Computed values

r2SCAN predicts that Be2GaTi3 (space group P-3m1) has a D(E) averaged from about 0.4 eV below to about 0.4 eV above E<sub>F</sub> of 0.620 states/eV per atom and a mixing energy relative to BeTi and GaTi in the Pm-3m structure of -0.550 meV atom⁻¹.
SCAN gives LiInO (space group P4/mmm) ((001) biaxial strain ε<sub>∥</sub> = -1.5%, ordered-cell indexing) a D(E) averaged from about 0.4 eV below to about 0.4 eV above E<sub>F</sub> of 0.149 states/eV per atom.
revPBE gives substitutional zinc on the nickel site in NiPtGe (space group I-4m2) (Zn doping level: 20%) a D(E) averaged from about 0.4 eV below to about 0.4 eV above E<sub>F</sub> of 0.384 states/eV per atom.
r2SCAN+rVV10 gives neutral antisite boron on the ruthenium sublattice in RuB<sub>2</sub> (space group Pmmn) (24-site supercell) a D(E) averaged from about 0.4 eV below to about 0.4 eV above E<sub>F</sub> of 0.218 states/eV per atom.
r2SCAN predicts that AlBNSb (space group P-6m2) (remark: doubtful) has a D(E) averaged from about 0.4 eV below to about 0.4 eV above E<sub>F</sub> of 0.073 states/eV per atom.
PBE gives WTa<sub>3</sub>N<sub>4</sub> (space group P-6m2) a D(E) averaged from about 0.4 eV below to about 0.4 eV above E<sub>F</sub> of 0.255 states/eV per atom, a Voigt–Reuss–Hill shear modulus of 206.4 GPa, a Young's modulus (Voigt–Reuss–Hill average) of 516.5 GPa, a C11 of 623.2 GPa, a C12 of 176.5 GPa and a C13 of 199.1 GPa.
r2SCAN predicts that Mn<sub>2</sub>CaPAs (space group P3m1) (remark: doubtful: it relaxed to a cell whose proportions differ from the given one's by over 8%) has a D(E) averaged from about 0.4 eV below to about 0.4 eV above E<sub>F</sub> of 0.312 states/eV per atom, a spin polarization near E<sub>F</sub> of -22.41 % and a highest spin moment of any atom of 4.244 μ_B.
LDA predicts that CdMg4SeTe4 (space group R-3m) has a D(E) averaged from about 0.4 eV below to about 0.4 eV above E<sub>F</sub> of 0.182 states/eV per atom.
r2SCAN gives Nb4N5 (space group I4/m) a D(E) averaged from about 0.4 eV below to about 0.4 eV above E<sub>F</sub> of 0.218 states/eV per atom.
LDA gives As substituting for Se (site 2 of 3) in Mo3ReS5Se3 (space group Pm) (1 in 6) (remark: doubtful) a D(E) averaged from about 0.4 eV below to about 0.4 eV above E<sub>F</sub> of 0.186 states/eV per atom.
r2SCAN gives W2Mo2SeTe7 (space group Pm) a D(E) averaged from about 0.4 eV below to about 0.4 eV above E<sub>F</sub> of 0.246 states/eV per atom.
PBE gives ordered Ta<sub>0.5</sub>Nb<sub>0.5</sub>As<sub>0.5</sub>P<sub>0.5</sub> (space group Imm2) a D(E) averaged from about 0.4 eV below to about 0.4 eV above E<sub>F</sub> of 0.224 states/eV per atom.
PBE gives neutral antisite iron on the cobalt sublattice in FeCo<sub>3</sub> (space group Pm-3m) (32-site supercell) a D(E) averaged from about 0.4 eV below to about 0.4 eV above E<sub>F</sub> of 1.144 states/eV per atom, a spin polarization near E<sub>F</sub> of -37.65 %, a total magnetic moment per cell of 59.26 μ_B and a highest spin moment of any atom of 2.559 μ_B.
r2SCAN gives ZnPt<sub>3</sub>S<sub>5</sub>O (space group Amm2) a D(E) averaged from about 0.4 eV below to about 0.4 eV above E<sub>F</sub> of 0.205 states/eV per atom.
r2SCAN gives HfTaC2 (space group P4/mmm) a D(E) averaged from about 0.4 eV below to about 0.4 eV above E<sub>F</sub> of 0.220 states/eV per atom.
PBE gives a neutral silicon vacancy (next to 1 Ge, 1 Mo, 4 Si and 4 W) in MoW<sub>2</sub>GeSi<sub>5</sub> (space group Cm) (27-site supercell) a D(E) averaged from about 0.4 eV below to about 0.4 eV above E<sub>F</sub> of 0.361 states/eV per atom.